DFT results

* rhombohedral aluminum carbide in R-3m, carriers: electrons, per-atom: 0.05: r2SCAN meta-GGA superconducting temperature with 0.05 electrons per atom in r2SCAN 5.9 K, superconducting temperature by anisotropic theory with 0.05 electrons per atom in r2SCAN 5.5 K, electron-phonon coupling λ with 0.05 electrons per atom in r2SCAN 0.53, logarithmic mean energy of the phonons that couple with 0.05 electrons per atom in r2SCAN 36.2 meV